ωB97X-D3(BJ) gives the gas-phase addition VOCl3 + HI → V(OH)Cl3I a d(H–I) of the broken bond in the product of 2.69 Å, a H–I Mayer bond order in the product (broken bond) of 0.04, an interatomic distance R(V-I) of the newly created bond in the product of 2.60 Å, a Mayer bond order (MBO) of the newly formed V–I bond in the product of 1.09, an interatomic distance R(H-O) of the newly created bond in the product of 0.97 Å and a Mayer bond order (MBO) of the newly formed H–O bond in the product of 0.92.
DD-PBE0 on HSE06 geometries gives In<sub>Hf</sub>-H<sub>i</sub> in m-HfO<sub>2</sub> (charge +1, spin 1/2, about C1 symmetry, nucleus: In with 6 O at 2.07 to 2.33 Å, part of the defect, 2.51 Å from the atom with the most spin) (remark: the isotropic part lacks core polarization) a Fermi contact hyperfine parameter a of ¹¹⁵In of -116 MHz and an axial component of the ¹¹⁵In hyperfine tensor, (A∥ − a<sub>iso</sub>)/2 of 2.29 MHz.
r2SCAN meta-GGA predicts that the point defect Mo<sub>Ir</sub> in IrAl [Pm-3m] (remark: not checked against measurements; the ideal crystal is unstable in this method; may not be converged with the cell's size) has a solution energy of Mo relative to bulk Mo and bulk Ir of 1.22 eV.
r2SCAN meta-GGA gives an O atom (bonded to 2 Ga and 1 Zn at 1.81 to 1.97 Å) in amorphous In-Ga-Zn oxide (In:Ga:Zn = 1:1:2) (defect-free, quenched sample 8) (remark: such values missed their lab check; a learned potential made the glass) an oxygen-17 quadrupolar coupling C_Q of 4.82 MHz and an electric-field-gradient (EFG) asymmetry η of 0.69.